First-principles data

La6GeP2Te3 (space group P-1), neutral La vacancy (next to 2 Ge, 1 P and 3 Te), periodic cell with 36 atoms by GGA-PBEsol (remark: doubtful: the average over energy may be far from the value at the Fermi level itself, and can even change the other way) => mean density of states in a window of roughly ±0.4 eV centred on E_F 0.386 states/eV per atom
Ta4NbW11 (space group P-4m2), Hf-for-W substitution (site 2 of 7), 4.55% Hf doping by HSE06 => mean density of states in a window of roughly ±0.4 eV centred on E_F 0.470 states/eV per atom
IrPdCuGa (space group F-43m), neutral Cu antisite on the Ga site, periodic cell with 32 atoms by GAM => mean density of states in a window of roughly ±0.4 eV centred on E_F 0.586 states/eV per atom
GeSi4C2 (space group Cm), Al-for-Si substitution (site 5 of 8), 1/24 substitution by r2SCAN+SOC => mean density of states in a window of roughly ±0.4 eV centred on E_F 0.175 states/eV per atom
WPt2 (space group Immm), In-for-W substitution, 1/9 substitution by r²SCAN => mean density of states in a window of roughly ±0.4 eV centred on E_F 0.494 states/eV per atom
ScZr3N (space group Pm-3m) by LDA => mean density of states in a window of roughly ±0.4 eV centred on E_F 0.933 states/eV per atom
InSn3 (space group I4/mmm) by HSE06 (remark: doubtful) => mean density of states in a window of roughly ±0.4 eV centred on E_F 0.444 states/eV per atom
HfTiSb (space group P4/nmm), neutral Hf antisite on the Sb site, periodic cell with 24 atoms by GGA-PBEsol => mean density of states in a window of roughly ±0.4 eV centred on E_F 0.804 states/eV per atom
Zr6In4AlGa (space group I4/mmm) by GGA-PBEsol => mean density of states in a window of roughly ±0.4 eV centred on E_F 0.685 states/eV per atom, G_H 50.39 GPa, aggregate Young's modulus Y (VRH) 130.5 GPa, Γ-point frequency of the computational cell's topmost phonon branch 313.6 cm⁻¹, ΔE_mix vs. P4/mmm Zr3In2Al and P4/mmm Zr3In2Ga 2.739 meV per atom, ν_H 0.295
InB4P3Sb2 (space group Cm) by LDA => mean density of states in a window of roughly ±0.4 eV centred on E_F 0.104 states/eV per atom
SnNi2Se3 (space group P-3m1) by GGA-PBEsol => mean density of states in a window of roughly ±0.4 eV centred on E_F 0.544 states/eV per atom, G_H 28.74 GPa, aggregate Young's modulus Y (VRH) 75.67 GPa, C11 120.9 GPa, C12 52.32 GPa, C13 49.93 GPa
MgLaAu2Zn2 (space group C2/m) by HSE06 => mean density of states in a window of roughly ±0.4 eV centred on E_F 0.494 states/eV per atom
LaYBC2 (space group I4mm), neutral La vacancy, periodic cell with 25 atoms by SCAN+rVV10 => mean density of states in a window of roughly ±0.4 eV centred on E_F 0.228 states/eV per atom
Ti3Pt2PdZn2Al (space group Amm2), neutral Pt vacancy, periodic cell with 27 atoms by HSE06 => mean density of states in a window of roughly ±0.4 eV centred on E_F 0.543 states/eV per atom
TaW3Se6Te2 (space group Pmm2), Bi substituting for Se (site 1 of 3), 8.33% Bi by optB88-vdW => mean density of states in a window of roughly ±0.4 eV centred on E_F 0.450 states/eV per atom
NbRuCu4 (space group F-43m), Pd-for-Ru substitution, 12.5% Pd doping by AM05 => mean density of states in a window of roughly ±0.4 eV centred on E_F 0.572 states/eV per atom